Crystal  System  Theory  Remark  Energy of the transition state less that on the clean surface, both relative to the gas [eV]
reaction AlH3(N(CH3)3)* → AlH3* + N(CH3)3* on Al/Ni-terminated NiAl(110) precovered with 6.4 Cl per nm²  simulation cell of 0.94 nm² in the surface plane  rev-vdW-DF2  this method missed its lab check on clean surfaces' barriers; the search may have missed a lower arrangement of the layer; only an estimate, as no saddle converged; the clean surface's value is doubtful  -0.03